{"formula": "Zr2TeSe", "sg": "#74", "xc": "HSE12", "remark": "doubtful: it includes the strain energy of another functional's geometry", "E_mix (ref. ZrTe and ZrSe, both P4/nmm) [meV/atom]": 20.15}